Relaxed structures from a DFT study of the ligand transfer F* + Al(CH3)3 → CH3* + AlF(CH3)2, which hands CH3 to a top In atom (originally bonded to 3 O and 3 F; already with 1 CH3 in place of as many F) on fluorinated bixbyite In2O3(111), with 3.4 F per nm²

They can include metastable forms and reference structures, such as a clean host or a free molecule. Learned potentials proposed many of the starting structures, and made any amorphous part.

A slab (AlC4F11H12In48O66), relaxed in r2SCAN+rVV10 with the first 43 atoms held:
142
Lattice="14.3236 0 0 -7.1618 12.4046 0 0 0 25" pbc="T T F"
F 4.151 0.143 6.001
F 12.12 3.526 6
F 5.206 8.733 6
F -0.077 6.39 6.285
F 1.662 9.144 6.285
F -1.592 9.274 6.285
O 3.451 6.006 6.653
O -3.689 6.41 6.653
O 0.23 12.391 6.653
O 8.844 3.03 6.839
O 5.36 3.228 6.839
O 7.274 6.145 6.839
O 10.521 0.148 6.889
O 2.026 3.216 6.889
O 8.93 9.039 6.889
In -1.907 5.341 7.19
In 3.485 8.084 7.189
In -1.586 11.382 7.19
In 3.672 1.929 7.34
In 7.034 1.99 7.258
In 10.812 2.217 7.339
In 9.079 5.097 7.258
In 5.366 5.315 7.258
In 6.993 8.256 7.339
In -0.003 8.269 7.433
In 1.715 5.209 7.535
In -3.512 8.311 7.536
In 1.789 11.287 7.535
In 0.351 2.24 7.654
In -5.401 10.977 7.654
In 5.042 11.591 7.654
O 1.878 0.639 7.798
O 12.827 1.309 7.797
O 6.772 10.455 7.797
O -0.246 4.362 8.107
O 3.502 10.012 8.106
O -3.265 10.432 8.107
O 5.278 0.785 8.201
O 11.001 4.179 8.202
O 5.2 7.438 8.201
O -1.668 7.31 8.318
O 1.661 7.307 8.317
O -0.001 10.191 8.318
O 7.313 2.265 9.324
O 5.477 4.978 9.336
O 8.717 5.239 9.332
O 10.539 1.838 9.532
O 3.482 2.359 9.532
O 7.455 8.244 9.574
O 1.938 4.872 9.714
O -3.912 8.277 9.715
O 1.953 11.634 9.704
O 0.288 2.016 9.828
O -5.555 11.135 9.835
O 5.244 11.648 9.823
In 12.532 1.335 10.141
In 2.059 0.867 10.158
In 5.416 1.306 10.205
In 10.463 4.031 10.18
In 5.585 7.099 10.217
In 6.878 10.228 10.175
In 0.007 4.118 10.303
In -3.542 10.333 10.311
In 3.553 10.325 10.302
In 3.846 4.238 10.439
In 7.175 4.155 10.37
In 8.739 1.19 10.456
In 1.779 6.918 10.468
In 8.908 7.006 10.526
In -2.063 7.393 10.485
In 0.245 10.477 10.487
O -0.301 6.207 10.797
O 1.875 9.008 10.782
O -1.6 9.499 10.833
O -1.936 3.4 10.882
O 5.196 9.071 10.95
O -3.262 12.39 10.91
O 6.868 0.057 11.103
O 10.812 5.9 11.105
O 3.773 6.455 11.113
O 5.615 3.066 11.376
O 8.883 3.328 11.388
O 7.044 6.077 11.399
O 1.667 1.012 12.291
O 12.607 0.953 12.289
O 7.119 10.629 12.34
O 3.372 4.133 12.439
O -3.875 10.207 12.448
O 9.087 0.848 12.464
O 3.55 10.662 12.469
O 0.233 3.819 12.56
O 9.128 7.495 12.614
O 1.474 6.951 12.821
O -1.941 7.536 12.791
O 0.342 10.209 12.796
In 12.52 3.014 13
In -0.349 5.99 12.969
In 2.066 9.09 12.973
In 5.311 9.463 13.114
In -1.789 9.626 13.116
In -3.667 12.352 13.08
In 7.29 0.002 13.3
In -0.014 0.113 13.333
In 3.517 6.085 13.312
In 10.671 6.174 13.255
In 8.678 9.426 13.333
In 10.789 0.154 13.444
In 1.978 2.939 13.362
In 8.926 2.924 13.465
In 5.265 3.193 13.458
In 7.291 6.318 13.483
O -1.998 4.961 13.718
O -1.8 11.651 13.714
O 3.758 8.154 13.754
O 7.035 2.111 13.892
O 8.945 5.025 13.878
O 5.479 5.269 13.878
O 6.909 8.355 13.932
O 3.698 1.87 13.984
O 10.851 2.234 14.023
F -5.397 11.412 14.306
F 5.296 11.388 14.352
F 2.179 4.743 14.609
F 1.898 11.893 14.631
F -4.158 8.891 14.836
H -0.369 8.334 14.892
C 0.056 1.456 15.09
H -0.48 2.412 15.125
H 1.088 1.636 15.423
C -1.017 8.998 15.48
H -0.594 10.006 15.466
H -2.355 5.956 15.833
H -0.391 0.845 15.878
H 10.232 6.188 16.039
Al -2.944 8.556 16.095
C -3.105 6.596 16.305
H -0.8 8.665 16.512
H -3.294 10.804 17.284
H -3.021 6.389 17.38
C -3.388 9.752 17.572
H -4.424 9.606 17.898
H -2.757 9.608 18.454

A slab (AlC4F11H12In48O66), relaxed in r2SCAN+rVV10 with the first 43 atoms held:
142
Lattice="14.3236 0 0 -7.1618 12.4046 0 0 0 25" pbc="T T F"
F 4.151 0.143 6.001
F 12.12 3.526 6
F 5.206 8.733 6
F -0.077 6.39 6.285
F 1.662 9.144 6.285
F -1.592 9.274 6.285
O 3.451 6.006 6.653
O -3.689 6.41 6.653
O 0.23 12.391 6.653
O 8.844 3.03 6.839
O 5.36 3.228 6.839
O 7.274 6.145 6.839
O 10.521 0.148 6.889
O 2.026 3.216 6.889
O 8.93 9.039 6.889
In -1.907 5.341 7.19
In 3.485 8.084 7.189
In -1.586 11.382 7.19
In 3.672 1.929 7.34
In 7.034 1.99 7.258
In 10.812 2.217 7.339
In 9.079 5.097 7.258
In 5.366 5.315 7.258
In 6.993 8.256 7.339
In -0.003 8.269 7.433
In 1.715 5.209 7.535
In -3.512 8.311 7.536
In 1.789 11.287 7.535
In 0.351 2.24 7.654
In -5.401 10.977 7.654
In 5.042 11.591 7.654
O 1.878 0.639 7.798
O 12.827 1.309 7.797
O 6.772 10.455 7.797
O -0.246 4.362 8.107
O 3.502 10.012 8.106
O -3.265 10.432 8.107
O 5.278 0.785 8.201
O 11.001 4.179 8.202
O 5.2 7.438 8.201
O -1.668 7.31 8.318
O 1.661 7.307 8.317
O -0.001 10.191 8.318
O 7.313 2.266 9.324
O 5.468 4.972 9.333
O 8.711 5.231 9.327
O 10.542 1.839 9.535
O 3.478 2.353 9.533
O 7.449 8.245 9.564
O 1.934 4.869 9.714
O -3.91 8.282 9.711
O 1.956 11.635 9.703
O 0.287 2.016 9.833
O -5.553 11.132 9.838
O 5.247 11.649 9.826
In 2.057 0.864 10.161
In 5.414 1.302 10.205
In 12.533 1.335 10.152
In 10.463 4.03 10.179
In 5.577 7.097 10.216
In 6.879 10.227 10.176
In 0.004 4.119 10.306
In -3.541 10.331 10.32
In 3.555 10.325 10.303
In 3.841 4.234 10.44
In 7.167 4.151 10.369
In 8.741 1.192 10.455
In 1.776 6.916 10.469
In 8.901 7.003 10.496
In -2.058 7.398 10.481
In 0.248 10.479 10.487
O -0.3 6.204 10.801
O 1.879 9.006 10.78
O -1.598 9.505 10.835
O -1.937 3.402 10.892
O -3.264 12.386 10.914
O 5.197 9.07 10.951
O 6.873 0.062 11.1
O 10.816 5.904 11.085
O 3.768 6.451 11.114
O 5.608 3.061 11.377
O 8.881 3.335 11.389
O 7.03 6.068 11.389
O 1.67 1.003 12.301
O 12.613 0.961 12.303
O 7.125 10.623 12.343
O 3.363 4.129 12.44
O 9.095 0.857 12.463
O -3.864 10.201 12.474
O 3.557 10.664 12.47
O 0.222 3.821 12.579
O 9.1 7.496 12.558
O 1.47 6.952 12.825
O -1.937 7.54 12.774
O 0.355 10.219 12.785
In 12.511 3.031 13.013
In -0.358 5.996 12.977
In 2.071 9.09 12.969
In 5.315 9.462 13.114
In -1.77 9.629 13.13
In -3.663 12.353 13.084
In 10.659 6.206 13.223
In 7.298 0.015 13.296
In -0.01 0.101 13.343
In 3.512 6.082 13.313
In 8.688 9.407 13.335
In 10.793 0.158 13.445
In 1.973 2.937 13.372
In 8.931 2.939 13.468
In 5.262 3.192 13.459
In 7.284 6.317 13.47
O -2.02 4.986 13.737
O -1.789 11.669 13.703
O 3.762 8.152 13.751
O 7.041 2.125 13.889
O 8.953 5.047 13.873
O 5.475 5.268 13.875
O 6.914 8.351 13.937
O 3.696 1.871 13.992
O 10.85 2.24 14.029
F -5.39 11.364 14.331
F 5.293 11.385 14.357
F 2.188 4.742 14.616
F 1.9 11.901 14.63
F -4.104 8.574 14.755
H -0.341 8.251 14.991
C 0.075 1.428 15.108
H -0.492 2.366 15.151
H -0.469 9.999 15.301
H 1.106 1.637 15.426
C -0.97 9.037 15.43
H -0.341 0.8 15.901
H -2.426 6.077 15.964
Al -2.916 8.65 16.096
H -0.834 8.87 16.514
H -3.505 11.087 16.616
C -2.877 6.775 16.68
H 10.44 6.396 16.892
C -3.474 10.16 17.199
H -2.305 6.654 17.607
H -4.476 10.012 17.612
H -2.808 10.345 18.047

A slab (AlC4F11H12In48O66), relaxed in r2SCAN+rVV10 with the first 43 atoms held:
142
Lattice="14.3236 0 0 -7.1618 12.4046 0 0 0 25" pbc="T T F"
F 4.151 0.143 6.001
F 12.12 3.526 6
F 5.206 8.733 6
F -0.077 6.39 6.285
F 1.662 9.144 6.285
F -1.592 9.274 6.285
O 3.451 6.006 6.653
O -3.689 6.41 6.653
O 0.23 12.391 6.653
O 8.844 3.03 6.839
O 5.36 3.228 6.839
O 7.274 6.145 6.839
O 10.521 0.148 6.889
O 2.026 3.216 6.889
O 8.93 9.039 6.889
In -1.907 5.341 7.19
In 3.485 8.084 7.189
In -1.586 11.382 7.19
In 3.672 1.929 7.34
In 7.034 1.99 7.258
In 10.812 2.217 7.339
In 9.079 5.097 7.258
In 5.366 5.315 7.258
In 6.993 8.256 7.339
In -0.003 8.269 7.433
In 1.715 5.209 7.535
In -3.512 8.311 7.536
In 1.789 11.287 7.535
In 0.351 2.24 7.654
In -5.401 10.977 7.654
In 5.042 11.591 7.654
O 1.878 0.639 7.798
O 12.827 1.309 7.797
O 6.772 10.455 7.797
O -0.246 4.362 8.107
O 3.502 10.012 8.106
O -3.265 10.432 8.107
O 5.278 0.785 8.201
O 11.001 4.179 8.202
O 5.2 7.438 8.201
O -1.668 7.31 8.318
O 1.661 7.307 8.317
O -0.001 10.191 8.318
O 7.308 2.261 9.323
O 5.483 4.977 9.334
O 8.73 5.252 9.34
O 10.542 1.841 9.527
O 3.485 2.358 9.532
O 7.463 8.242 9.586
O 1.943 4.874 9.711
O -3.912 8.268 9.719
O 1.956 11.639 9.701
O 0.289 2.015 9.825
O -5.559 11.138 9.832
O 5.245 11.649 9.822
In 12.53 1.339 10.134
In 2.061 0.869 10.155
In 5.419 1.305 10.206
In 10.471 4.057 10.191
In 5.591 7.101 10.217
In 6.876 10.226 10.175
In 0.014 4.118 10.301
In -3.556 10.333 10.294
In 3.556 10.328 10.302
In 3.852 4.239 10.438
In 7.182 4.157 10.365
In 8.744 1.196 10.453
In 1.783 6.919 10.466
In -2.078 7.371 10.496
In 0.255 10.48 10.472
In 8.918 7.004 10.568
O -0.302 6.21 10.797
O 1.874 9.012 10.78
O -1.599 9.499 10.796
O -1.932 3.406 10.87
O 5.192 9.071 10.949
O -3.258 12.386 10.911
O 6.863 0.045 11.111
O 3.778 6.453 11.111
O 10.807 5.907 11.18
O 5.622 3.067 11.374
O 8.884 3.31 11.367
O 7.044 6.078 11.402
O 1.667 1.007 12.284
O 12.601 0.962 12.282
O 7.11 10.634 12.34
O 3.378 4.125 12.438
O -3.89 10.203 12.428
O 9.082 0.84 12.463
O 0.245 3.812 12.538
O 3.545 10.665 12.469
O 9.127 7.504 12.658
O 1.485 6.948 12.808
O -1.916 7.572 12.82
O 0.341 10.199 12.805
In 12.518 3.026 12.985
In -0.335 5.99 12.969
In 2.067 9.085 12.972
In -1.79 9.647 13.004
In 5.302 9.467 13.114
In -3.672 12.342 13.079
In -0.021 0.123 13.324
In 3.517 6.081 13.311
In 8.659 9.434 13.337
In 0.128 12.393 13.309
In 10.787 0.162 13.442
In 1.979 2.932 13.353
In 8.908 2.915 13.447
In 10.67 6.222 13.405
In 5.264 3.188 13.453
In 7.276 6.315 13.488
O -1.963 4.963 13.712
O -1.807 11.608 13.732
O 8.894 4.994 13.838
O 3.755 8.152 13.756
O 7.02 2.086 13.889
O 5.466 5.264 13.886
O 6.89 8.356 13.932
O 3.699 1.857 13.978
O 10.845 2.247 14.011
F -5.406 11.428 14.294
F 5.289 11.4 14.351
F 2.168 4.739 14.6
F 1.898 11.894 14.633
F -4.197 9.015 14.893
C 0.055 1.468 15.081
H -0.469 2.431 15.11
H -0.71 8.071 15.068
H 1.088 1.636 15.417
H 10.963 5.268 15.541
H -1.105 9.758 15.497
C -1.288 8.703 15.754
H -0.403 0.863 15.868
C 10.699 6.229 15.984
Al -3.193 8.222 16.11
H 9.672 6.136 16.345
H -0.783 8.602 16.724
H -2.978 6.195 16.881
C -3.87 8.816 17.843
H -3.799 9.904 17.942
H -4.922 8.555 17.992
H -3.318 8.39 18.686

A slab (C2F10H6In48O66), relaxed in r2SCAN+rVV10 with the first 43 atoms held:
132
Lattice="14.3236 0 0 -7.1618 12.4046 0 0 0 25" pbc="T T F"
F 4.151 0.143 6.001
F 12.12 3.526 6
F 5.206 8.733 6
F -0.077 6.39 6.285
F 1.662 9.144 6.285
F -1.592 9.274 6.285
O 3.451 6.006 6.653
O -3.689 6.41 6.653
O 0.23 12.391 6.653
O 8.844 3.03 6.839
O 5.36 3.228 6.839
O 7.274 6.145 6.839
O 10.521 0.148 6.889
O 2.026 3.216 6.889
O 8.93 9.039 6.889
In -1.907 5.341 7.19
In 3.485 8.084 7.189
In -1.586 11.382 7.19
In 3.672 1.929 7.34
In 7.034 1.99 7.258
In 10.812 2.217 7.339
In 9.079 5.097 7.258
In 5.366 5.315 7.258
In 6.993 8.256 7.339
In -0.003 8.269 7.433
In 1.715 5.209 7.535
In -3.512 8.311 7.536
In 1.789 11.287 7.535
In 0.351 2.24 7.654
In -5.401 10.977 7.654
In 5.042 11.591 7.654
O 1.878 0.639 7.798
O 12.827 1.309 7.797
O 6.772 10.455 7.797
O -0.246 4.362 8.107
O 3.502 10.012 8.106
O -3.265 10.432 8.107
O 5.278 0.785 8.201
O 11.001 4.179 8.202
O 5.2 7.438 8.201
O -1.668 7.31 8.318
O 1.661 7.307 8.317
O -0.001 10.191 8.318
O 7.289 2.26 9.325
O 5.411 4.934 9.334
O 8.705 5.213 9.324
O 10.546 1.84 9.534
O 7.445 8.212 9.532
O 3.454 2.324 9.558
O 1.942 4.881 9.708
O -3.907 8.285 9.703
O 1.979 11.648 9.711
O 0.289 2.021 9.842
O -5.56 11.134 9.835
O 5.27 11.65 9.843
In 6.895 10.179 10.148
In 2.03 0.861 10.227
In 5.386 1.285 10.214
In 12.543 1.354 10.153
In 10.468 4.06 10.193
In 5.555 7.029 10.192
In 0.019 4.141 10.32
In -3.569 10.331 10.307
In 3.59 10.353 10.307
In 8.733 1.215 10.433
In 7.135 4.141 10.362
In 3.792 4.189 10.52
In 1.793 6.928 10.481
In 8.901 6.986 10.462
In -2.057 7.392 10.467
In 0.285 10.491 10.468
O -0.287 6.254 10.776
O 1.943 9.046 10.8
O -1.578 9.526 10.772
O -1.944 3.413 10.874
O 5.169 9.017 10.885
O -3.281 12.371 10.955
O 6.861 0.047 11.11
O 10.84 5.929 11.126
O 3.767 6.397 11.154
O 5.577 3.052 11.381
O 8.866 3.338 11.373
O 6.997 6.038 11.376
O 12.663 1 12.322
O 7.161 10.421 12.308
O 1.594 0.877 12.39
O 9.094 0.851 12.424
O 0.21 3.928 12.523
O 3.248 4.041 12.529
O 9.027 7.462 12.467
O -3.848 10.158 12.471
O 3.768 10.688 12.594
O 1.485 7.007 12.796
O -1.855 7.622 12.81
O 0.422 10.23 12.813
In -1.779 3.141 13
In -0.336 6.035 12.966
In 2.141 9.097 12.981
In 5.414 9.253 13.007
In -1.737 9.676 12.956
In -3.667 12.305 13.131
In 7.317 0.014 13.311
In 3.511 6.039 13.343
In 10.653 6.355 13.324
In 7.146 12.321 13.284
In 10.815 0.256 13.357
In 8.93 2.979 13.453
In 5.242 3.142 13.466
In 7.294 6.253 13.462
In 8.786 9.273 13.451
In 1.897 2.935 13.673
O 3.81 8.122 13.743
O -2.03 5.085 13.767
O -1.755 11.585 13.756
O 7.068 2.104 13.881
O 8.974 5.051 13.891
O 5.486 5.211 13.851
O 3.766 1.782 13.982
O 10.872 2.3 13.976
O 6.948 8.267 14.035
F -5.331 11.257 14.38
F -4.112 8.104 14.65
F 2.013 11.961 14.62
F 2.31 5.023 14.747
H 5.342 11.014 15.05
C 5.974 11.91 15.092
H -0.434 2.334 15.209
H 12.517 0.349 15.419
C 0.651 2.361 15.36
H 0.962 1.404 15.783
H 6.694 11.727 15.891
H 0.848 3.144 16.094
